formula  space group  method  mean bond length between the Sc site and its 4 nearest neighbours [Å]
ScAlPAs  Cc, monoclinic  HSE06  2.606
ScBrI2  Cm, monoclinic  HSE06+D3  2.681
CuZnScSe3  Cm, monoclinic  r²SCAN  2.576
ZnSc2GeN4  Pm  r²SCAN  2.071